DFT results

Task: estimate the DD-PBE0 result for nitrogen substituting for oxygen in amorphous InGaZnO$_4$ (at an O site with original bond lengths of 1.84 and 1.88 Å (Ga–O) and 2.03 Å (Zn–O), E$_F$ at the CBM, relative to ½N$_2$ and ½O$_2$) (remark: a learned potential made the glass; not checked against measurements, and a related check on crystals missed; one site in one model).
Answer: defect formation energy E^f[X^q] for q = +1 6.13 eV and defect formation energy E^f[X^q] for q = -1 3.52 eV

Q: What does r2SCAN meta-GGA give for an O atom (bonded to 2 In at 2.00 to 2.04 Å) in amorphous In-Ga oxide (In:Ga = 1:1) (defect-free, quenched sample 4) (remark: such values missed their lab check; a learned potential made the glass)?
A: The ¹⁷O NMR quadrupolar coupling parameter C_Q is 5.78 MHz and the asymmetry η$_Q$ of the quadrupole coupling tensor is 0.60.